Computed values

crystal, symmetry, functional, result
Pb4CdTe2Se3, Cm, PBEsol, mh* (harmonic average over directions) 0.199 m_e
Hg2Mg5CdTe8, Pm, PET-OMat-S (machine-learned potential), heat of formation -0.64 eV atom⁻¹